hexagonal W4Sn3MoS16 [P-6m2, hexagonal] | LDA (remark: doubtful: it includes the strain energy of another functional's geometry) | formation energy referenced to the P-6m2 phases of WMoS4 and WSnS4: 61.05 meV per atom